Calculated properties

PBEsol at r2SCAN's lattice predicts that O on N's site next to interstitial O in beta-Si3N4 (space group P63/m) (charge 0, Cs symmetry) has a mean O–Si distance over 2 neighbors of the defect O with the longer nearest-Si distance of 1.653 Å and a shortest O–Si bond length at the defect of 1.635 Å.